Calculated properties

Formula  Space group  System  Functional  Remark  N(E) within ~0.4 eV of EF [states/eV per atom]
monoclinic Ag1 La2 Y1  C2/m  neutral Ag self-interstitial (Agᵢ), calculated in a cell of 32 atoms  vdW-DF  -  1.173
UNi2In  Fm-3m  Hf substituting for U, 1 in 8  HSE06 hybrid DFT  doubtful: the cells may differ in a second way, such as a distortion that only some of them made, so their differences needn't come from the stated change  0.663